r²SCAN predicts that the (310) surface of LiMg2Ag (Fm-3m) has a γ_surf of 0.94 J/m2.